Simulation summary

compound & space group & system & functional & remark & net moment [μB per atom] & measured \\
\hline
L12 MnNi$_3$ & Pm-3m & - & OFR2 & - & 1.26 & saturation moment per atom 1.02 μB (Cu3Au type (L1_2)) \\
rock-salt MnSe & - & - & HSE & not the ground state & 2.50 & - \\
MgMnSe$_2$ & P4/nmm & 4 + 4 superlattice & r²SCAN & not the ground state & 1.25 & - \\
Fe$_3$Co$_3$Ni$_2$ & P2/m & 1 + 1 superlattice & LAK & - & 1.92 & - \\
Co$_6$Al$_5$Ge & Cmmm & - & WC & - & 0.12 & - \\
Fe$_6$SiGe & Pm-3 & 1 + 1 superlattice & DFT-LDA & - & 1.41 & - \\
Co$_4$Pd & Immm & - & r²SCAN & - & 1.54 & - \\
Hf$_4$Fe$_3$Ir & P4/mmm & - & HSE & - & 0.57 & - \\
VFe$_2$Si & F-43m & - & r²SCAN & doubtful & 0.65 & - \\
Ti$_4$CrWAl$_2$Ga$_2$ & Pm & 4 + 4 superlattice & DFT-LDA & doubtful: differences from other cells or methods may come from unequal k-meshes, smearings or other settings & 0.24 & - \\
Mg$_2$Cd$_2$CoCu$_3$ & P4/mmm & 2 + 2 superlattice & r²SCAN & doubtful: differences from other cells or methods may come from unequal k-meshes, smearings or other settings & 0.19 & - \\
Fe$_4$MnCoPt$_4$Ni$_2$ & P4mm & 2 + 2 superlattice & HSE & - & 1.82 & - \\
MoWB$_2$O$_8$ & P-4 & 1 + 1 superlattice & OFR2 & doubtful: the cell isn't fully relaxed & 0.17 & - \\
Ni$_2$Pd$_2$Au & Pmmm & 1 + 1 superlattice & rVV10 & - & 0.38 & - \\
NpAlGa & P6/mmm & 1 + 1 superlattice & r²SCAN-L & - & 1.23 & - \\
Mn4FeCoGe2 & P-4m2 & periodic 1/1 multilayer & GGA-PBEsol & doubtful & 0.63 & - \\